formula; symmetry; theory; result; measured
SrLaPrCo2ThO8; P4mm; HSE; "density ρ 7.09 g cm⁻³; formation energy with respect to competing phases 40 meV/atom"; -
epsilon-Fe2O3; -; r2SCAN+U; "density ρ 4.97 g cm⁻³; formation energy with respect to competing phases 34 meV/atom"; Fe2O3 (hexagonal, R-3c): density 5.24 g/cm³
RbSb; P21/c, #14; r2SCAN+rVV10; "density ρ 4.16 g cm⁻³; formation energy with respect to competing phases -43 meV/atom; cohesive energy (E_coh) 2.38 eV per atom"; RbSb (P212121): density 4.08 g/cm³ (X-ray)
BaSrCaH4Br2; P4/nmm; r²SCAN; "density ρ 3.87 g cm⁻³; formation energy with respect to competing phases 52 meV/atom; cohesive energy (E_coh) 3.26 eV per atom"; -
Pa2SnO6; C2/c, #15; r²SCAN; "density ρ 8.32 g cm⁻³; formation energy with respect to competing phases 52 meV/atom; cohesive energy (E_coh) 6.93 eV per atom"; -
Mg16Ge16AsN31; P1; r²SCAN; "density ρ 4.45 g cm⁻³; formation energy with respect to competing phases 44 meV/atom; cohesive energy (E_coh) 4.44 eV per atom"; -
FeSbO3; P21/c; r2SCAN+U; density ρ 5.70 g cm⁻³; -
Ti5ReO12; P-1; r2SCAN+U; "density ρ 4.99 g cm⁻³; formation energy with respect to competing phases 54 meV/atom"; -
Na3LiMo6Se8; P-1; r²SCAN; "density ρ 5.86 g cm⁻³; formation energy with respect to competing phases 15 meV/atom; cohesive energy (E_coh) 4.13 eV per atom"; -
Cs2RbIn2AlSe6; C2, #5; r2SCAN+rVV10; "density ρ 4.55 g cm⁻³; formation energy with respect to competing phases 27 meV/atom; cohesive energy (E_coh) 3.50 eV per atom"; -
Zr4SiCN4; P63mc, #186; r²SCAN; "density ρ 6.47 g cm⁻³; cohesive energy (E_coh) 6.96 eV per atom; total DOS at the Fermi energy 0.058 per eV per atom"; -
HfGe3O8; P-3m1; GGA-PBEsol; "density ρ 6.91 g cm⁻³; formation energy with respect to competing phases 72 meV/atom"; -
Ag2Al6AsP3S4; P2/m, #10; r²SCAN; "density ρ 3.27 g cm⁻³; formation energy with respect to competing phases 36 meV/atom; cohesive energy (E_coh) 4.05 eV per atom"; -
V16Mo16O87Se; R3m; r2SCAN+rVV10; "density ρ 3.77 g cm⁻³; formation energy with respect to competing phases 117 meV/atom; cohesive energy (E_coh) 5.70 eV per atom"; -
La2Se3; Pnma, #62; r2SCAN+rVV10; "density ρ 6.10 g cm⁻³; formation energy with respect to competing phases -68 meV/atom"; La2Se3 (I-43d): density 6.32 g/cm³
Sr23AgW7ReO48; P-1, #2; r2SCANh; density ρ 6.20 g cm⁻³; -
BeB16N16; P3m1, #156; r²SCAN; "density ρ 3.45 g cm⁻³; cohesive energy (E_coh) 6.64 eV per atom"; -
Zr2Nb3AlGeSi2; P21; r²SCAN; "density ρ 6.60 g cm⁻³; formation energy with respect to competing phases 8 meV/atom; cohesive energy (E_coh) 6.07 eV per atom; total DOS at the Fermi energy 0.16 per eV per atom"; -
Cs2RbLi2Te2; I4/mmm, #139; r2SCAN+rVV10; "density ρ 3.52 g cm⁻³; formation energy with respect to competing phases 54 meV/atom; cohesive energy (E_coh) 2.56 eV per atom; total DOS at the Fermi energy 0.18 per eV per atom"; -
Ca3Zn3Al9Te20; R3, #146; r²SCAN; "density ρ 4.56 g cm⁻³; cohesive energy (E_coh) 3.29 eV per atom; total DOS at the Fermi energy 0.342 per eV per atom"; -
Zr2NiAlSi3Te2; C2221; r²SCAN; "density ρ 5.81 g cm⁻³; cohesive energy (E_coh) 4.95 eV per atom; total DOS at the Fermi energy 0.247 per eV per atom"; -
GeB39P40; P-4; r2SCAN+rVV10; "density ρ 3.05 g cm⁻³; formation energy with respect to competing phases 28 meV/atom; cohesive energy (E_coh) 5.35 eV per atom; total DOS at the Fermi energy 0.07 per eV per atom"; -
TaAlC2; P63/mmc; r²SCAN; "density ρ 9.26 g cm⁻³; cohesive energy (E_coh) 6.75 eV per atom; total DOS at the Fermi energy 0.268 per eV per atom"; -
LiFeSiO4; R3; r2SCAN+U; "density ρ 3.07 g cm⁻³; formation energy with respect to competing phases 20 meV/atom"; -